{"compound": "hydroxylated MgO(111), with 13.1 bridging OH per nm²", "system": "band of the symmetric Si-C stretch of CH3 bonded to Si (one mode per cell) at the reacting site after the step O-H* + SiMe3(NMe2) → O-SiMe3* + HNMe2, A_cell = 0.9 nm²", "method": "DFT-PBEsol", "remark": "not checked against measurements; the product may have lower forms; rough, from few k-points", "total in-plane IR intensity per cell (both components added) [km/mol]": 0.0}
{"compound": "H-passivated Ge(001)-(2×1)", "system": "reaction SiH4(g) + H* → SiH3* + H2(g) (exchange with a surface group; the molecule's Si atom gives one of its own H atoms to the leaving group, and takes the surface's) at a surface Ge atom, lateral cell area of 2.56 nm²", "method": "transition-state theory on r2SCAN+rVV10", "remark": "not checked against measurements", "log10 of the rate in s⁻¹ per unoccupied site for gas-phase reactant at 1 Torr crossing the barrier at 300 °C": -13.8, "log10 of the rate in s⁻¹ per unoccupied site for gas-phase reactant at 1 Torr crossing the barrier at 400 °C": -10.9, "log10 of the rate in s⁻¹ per unoccupied site for gas-phase reactant at 1 Torr crossing the barrier at 500 °C": -8.7, "log10(k/s⁻¹) from the adsorbed state at 300 °C": -6.4}
{"compound": "In-Ga-Zn oxide (amorphous, 5:1:3 metal atomic ratio)", "system": "O atom (bonded to 2 In, 1 Ga and 1 Zn; 3.07 Å from the defect) at an O vacancy holding one H (charge -1; as H on metal; the missing O was bonded to 2 In, 1 Ga and 1 Zn; nearest metals In at 1.8 Å, In at 1.9 Å, In at 2.7 Å, In at 3.3 Å and Ga at 3.6 Å)", "method": "DFT-r2SCAN", "remark": "not checked against measurements; a learned potential made the glass; it may ionize in a larger cell; metals trap two of the electrons, and in HSE06 such forms are almost never as stable as charge +1; without the cell's charged background, about 0.2 eV higher per unit of positive charge; with the core hole its sign may differ", "ΔE_B(O 1s, initial state) with respect to the pristine-film O average [eV]": -0.05, "initial-state ΔBE(O 1s) vs. the same atom without the defect [eV]": -0.07}
{"compound": "NaAuSn intermetallic", "space_group": "Pnma", "system": "r²SCAN meta-GGA geometry, axes labelled c, a, b from longest to shortest", "method": "PBEsol + Boltzmann transport with a constant relaxation time", "remark": "the same calculation in r2SCAN missed its lab check on Hall coefficients for a constant mean free path", "initial slope dρ_H/dB of the ordinary Hall resistivity for B ∥ a at 295 K (negative if electron-like) [×10⁻¹⁰ m³/C]": 0.454, "ordinary low-field Hall coefficient R_H for B ∥ b at 295 K (negative for electrons) [×10⁻¹⁰ m³/C]": -1.40, "R_H (ordinary, B → 0, B ∥ c, T = 295 K, negative if electron-like) [×10⁻¹⁰ m³/C]": -4.22, "orientation-averaged normal Hall coefficient at 295 K (low field, negative for n-type conduction) [×10⁻¹⁰ m³/C]": -1.72}
{"compound": "W(C2H4) adsorbate on W(110)", "method": "rev-vdW-DF2", "remark": "this method missed its lab check", "formation energy relative to W(s), CH4(g) and H2(g) [eV]": 1.88}
{"compound": "monoclinic (P21/c) ZrO2 with Ge on 3.12% of the cation sites and uncompensated vacancies on 3.12% of the O sites", "system": "stress-free, one quasi-random Zr31GeO62 cell", "method": "DFT (LDA)", "remark": "not checked against measurements", "mean static dielectric constant at fixed strain": 19.6, "orientationally averaged ε_∞": 5.60, "smallest principal value of ε_r^S (static)": 16.3, "intermediate principal static dielectric constant at constant strain": 20.2, "highest principal component of the static clamped-strain permittivity": 22.2}
{"compound": "removal of one hydrogen atom from an isolated NH2 molecule to leave NH", "method": "PBE0-D3(BJ)//ωB97X-D3(BJ)", "remark": "not checked against measurements", "bond dissociation energy (BDE) at 0 K [eV]": 3.91}
{"compound": "indium gallium zinc oxide (InGaZnO4)", "space_group": "P2/m", "system": "Fe-for-Ga substitution (Fe_Ga), ordered cations, ground-state configuration in each charge state", "method": "DFT-r2SCAN", "remark": "the supercell may bias an open shell's anisotropy; not checked against measurements", "strain derivative of the formation energy in charge state 0 under tensile biaxial strain in the (001) plane [meV/%]": -8, "formation energy change per unit tensile strain under [100] uniaxial stress, defect charge 0 [meV/%]": 3}